First-principles data

compound & symmetry & case & functional & remark & result \\
\hline
beta-trisilicon tetranitride & - & Si-site vacancy (V_Si), charge -1, spin 1/2, about C1 symmetry, nucleus: Si with 4 N at 1.69 to 1.75 Å, 1.69 Å from the atom with the most spin & r2SCAN on HSE06 geometries & the isotropic part lacks core polarization & isotropic ²⁹Si hyperfine coupling a 28.2 MHz; axial ²⁹Si hyperfine coupling b (A∥ = a + 2b) -1.20 MHz \\
calcium monovacancy on the mixed calcium–silicon termination of CrB-type CaSi(001) & - & ideal cut & PBEsol & the same calculation in r2SCAN missed its lab check on pure metals' adatoms; its lowest form is Si vacancy plus Si on Ca's site; may not be converged with the cell's size; this ideal face wouldn't be stable in equilibrium & activation energy of diffusion, formation plus migration (along [100], stoichiometric crystal at 300 °C) 2.54 eV \\
rutile cell of 16 TiO₂ formula units with 2 Ti replaced with Al and 1 O atom removed & - & lowest arrangement found, (110) film at -2% biaxial strain, space group Fmm2, the ideal rutile cell's axes a ≤ b, single domain at 0 K and fixed strain & PBEsol & the same calculation in r2SCAN+rVV10 missed its lab check; the rutile cell can't hold a distortion that may lower it; for one orientation of the dopants; undoped rutile TiO2 comes out much too soft & permittivity between fields of ±1 MV/cm (normal to the film) 37.8; polarization induced by 1 MV/cm (normal to the film, in the stiffer sense) 2.87 μC/cm²; energy density stored at 1 MV/cm (normal to the film, in the stiffer sense) 1.39 J/cm³ \\
aqueous cleavage of the Si-O bond of Si(OSi(OH)3)2(OH)-OSi(OH)3 (a cluster model of SiO2) by HF & - & 3 further explicit waters, etchant at 1 mol/L, associative path & LC-ωPBE-D3(BJ)/SMD//B3LYP-D4 & this method missed its lab check & Gibbs energy of the reactant complex relative to the separated reactants (25 °C) 14.3 kJ/mol; Gibbs energy of the first transition state relative to the separated reactants (Si-F forms and H transfer, 25 °C) 63.6 kJ/mol; Gibbs energy of the intermediate relative to the separated reactants (adduct, 25 °C) 55.9 kJ/mol; Gibbs energy of the product complex relative to the separated reactants (25 °C) 12.3 kJ/mol \\
amorphous In-Ga-Zn oxide (In:Ga:Zn = 2:1:1) & - & O atom (bonded to 1 In, 1 Ga and 2 Zn at 1.87 to 2.09 Å), defect-free, quenched sample 4 & HSE06 on r2SCAN geometries & such values missed their lab check; a learned potential made the glass & quadrupole coupling C_Q of ¹⁷O 3.82 MHz \\
gaseous Hf(CF3)(OMe)3 & - & name: trimethoxo(trifluoromethyl)hafnium & ωB97M-V//ωB97X-D3(BJ) & - & change in the cation's energy on relaxing from the neutral's geometry (the cation is rearranged) -1.46 eV \\
O interstitial in amorphous InGaZnO₄ & - & at a site where it rests at charge 0 as a peroxide ion, with O bonded to In at 2.22 Å, and O bonded to Ga at 1.92 Å, Ga at 2.08 Å, In at 2.39 Å, Fermi level at the conduction band minimum, against ½O2 & DD-PBE0 & a learned potential made the glass; not checked against measurements, and a related check on crystals missed; one site in one model & formation energy (charge 0) 1.34 eV \\
otherwise adsorbate-free Si(001)(2×1) & - & band of the Ge-H stretch of GeH bonded to three Si (one mode per cell) at the reacting site before the step Cl* + H* → HCl(g) (at neighbouring atoms of two dimers in one row (Ge-Cl and Ge-H)), 2.4 nm² cell & r2SCAN+rVV10 & - & harmonic wavenumber 2107 cm-1; anharmonic wavenumber (Morse estimate) 2026 cm-1; harmonic wavenumber with D in place of H 1500 cm-1 \\
amorphous InGaZnO_x (In/Ga/Zn molar ratio 4/2/3) & - & O atom (bonded to 2 In and 2 Zn; 2.74 Å from the defect) at interstitial H (charge -1; as a hydroxyl; nearest metals In at 2.3 Å, In at 2.5 Å, Zn at 2.5 Å, In at 2.6 Å and In at 2.8 Å) & HSE06 on r2SCAN geometries & such values missed their lab check; a learned potential made the glass; metals trap two of the electrons, and in HSE06 such forms are almost never as stable as charge +1; the sign means little, as η is near 1 & quadrupole coupling C_Q of ¹⁷O -3.22 MHz \\
polar orthorhombic Hf₀.₅Zr₀.₅O₂ (space group 29) with cation-site Y at 6.25% and compensating O vacancies on 1.56% of the O sublattice & - & (111) film at +2% biaxial strain, one quasi-random Hf15Zr15Y2O63 cell, uniform polarization reversal through the tetragonal structure & r2SCAN+rVV10 & - & mean travel of the anions relative to the cations 0.487 Å; effective charge of an anion over its travel -1.95 e \\
the gas-phase dissociative electron attachment e⁻ + MoO2I2 → MoO2I⁻ + I & - & - & ωB97M-V//ωB97X-D3(BJ) & not checked against measurements; unsure, as CCSD(T) disagrees & thermochemical threshold energy at 0 K -0.15 eV \\
complexation reaction [WO₂(C₂H₄O₂)(OH)₂(H₂O)] + C₂H₄O₂ ⇌ [WO₂(C₂H₄O₂)₂(OH)₂] + H₂O in aqueous medium & - & ligand, in any protonation state: acetate & DLPNO-CCSD(T)/CBS//B3LYP-D4 plus ωB97M-V/SMD solvation with no outer waters & not checked against measurements, and ωB97M-V/SMD's mean absolute error on binding constants is 8.1 log units & log10 of the equilibrium constant at 25 °C -1.1 \\
CH₃* + SiBr* formation from SiBrCH₃* on the (210) plane of TiSi with a terminating Si layer (unit cell edges b < c < a) & - & - & RPBE//rev-vdW-DF2 & not checked against measurements & reaction energy (each species adsorbed separately) 0.93 eV \\
gaseous Al(C2H5)3 & - & - & ωB97X-D3(BJ) & - & dipole moment 0.00 D \\
gaseous ZrF3⁺ & - & singlet, cation of: zirconium trifluoride & ωB97X-D3(BJ) & - & Zr-F distance (center to ligand) 1.841 Å; F-Zr-F angle 111 degrees \\
Ti & P63/mmc & in tension along [10-10], other stresses relaxed & r2SCAN & in r2SCAN the structure is unstable, or nearly so, even before it's strained; run without spin, though a magnetic state lies lower at the highest stress & shortest Ti-Ti distance (among the unstrained crystal's neighbours, at the highest stress) 2.75 Å; longest Ti-Ti distance (among the unstrained crystal's neighbours, at the highest stress) 3.37 Å \\